TlBiP2S7 (P2_1/c) was studied in r2SCAN shifted to the HSE06 gap, where its onset of direct absorption at 1 per μm equals 3.18 eV, its calculated onset above band gap equals 0.16 eV, its onset of direct absorption at 10 per μm equals 3.39 eV, its direct absorption at 589 nm equals 0.00 per μm and its efficiency of an ideal solar cell 0.5 μm thick by direct absorption equals 2.8 %. BaSr2PbF8 (I4/mmm) was studied in r2SCAN shifted to the HSE06 gap+SOC, where its onset of direct absorption at 1 per μm equals 6.33 eV, its calculated onset above band gap equals 0.11 eV, its onset of direct absorption at 10 per μm equals 6.33 eV, its direct absorption at 589 nm equals 0.00 per μm and its efficiency of an ideal solar cell 0.5 μm thick by direct absorption equals 0.0 %. Within r2SCAN shifted to the HSE06 gap, RbSnF5 (C2/c) is found to have an onset of direct absorption at 1 per μm of 7.74 eV, a calculated onset above band gap of 0.50 eV, an onset of direct absorption at 10 per μm of 8.17 eV, a direct absorption at 589 nm of 0.00 per μm and an efficiency of an ideal solar cell 0.5 μm thick by direct absorption of 0.0 %. Within r2SCAN+rVV10 shifted to the HSE06 gap, LaCmO2Br2 (P4mm) is found to have an onset of direct absorption at 1 per μm of 5.45 eV, a calculated onset above band gap of 0.12 eV, an onset of direct absorption at 10 per μm of 5.50 eV, a direct absorption at 589 nm of 0.00 per μm and an efficiency of an ideal solar cell 0.5 μm thick by direct absorption of 0.0 %.